First-principles data

S at the Σ3 (112)[1-10] symmetric tilt grain boundary of bcc W, Γ = 1/0.74 atoms/nm²
functional: r2SCAN meta-GGA
remark: not checked against measurements
ΔE_seg,FS from substitutional bulk W, solute in as-cleaved position, negative if bound: -4.51 eV